| Compound | System | Method | Remark | Result |
|---|---|---|---|---|
| amorphous HfO₂ with 6.7×10¹⁴ OH/cm² | reaction O-H* + RuCpEt(CO)2 → O-Ru(C5H5)(CO)2* + C2H6 (RuCpEt(CO)2 = dicarbonyl(cyclopentadienyl)(ethyl)ruthenium), lateral cell area 1.19 nm², under 10 Pa of gas | transition-state theory on rev-vdW-DF2//r²SCAN+rVV10 | this method missed its lab check on sticking probabilities; one patch of a glass that a learned potential made; with estimated vibrations | log10 of the net rate per site in s⁻¹, ignoring competing reactions (150 °C) -10.9; log10 of the net rate per site in s⁻¹, ignoring competing reactions (250 °C) -9.2; log10 of the net rate per site in s⁻¹, ignoring competing reactions (350 °C) -8.0; log10 of the net rate per site in s⁻¹, ignoring competing reactions (450 °C) -7.2 |
| ZrO₂ in the polar orthorhombic Pca2_1 structure with Sc replacing 6.25% of the cations and O vacancies on 1.56% (compensating) and 3.12% (uncompensated) of the O sites | σ = 0, single SQS configuration, Zr₃₀Sc₂O₆₁ | LDA | not checked against measurements | lattice constant a 5.200 Å; lattice constant b 5.012 Å; lattice constant c 5.025 Å |